Computed values

moly disulfide, two-dimensional structure, uniaxially strained in-plane by -1.6%, normal to a shortest lattice vector
functional: DFT-LDA
energy relative to the unstrained structure: 3.574 meV/atom
2D uniaxial stress σ (positive in tension): -2.454 N/m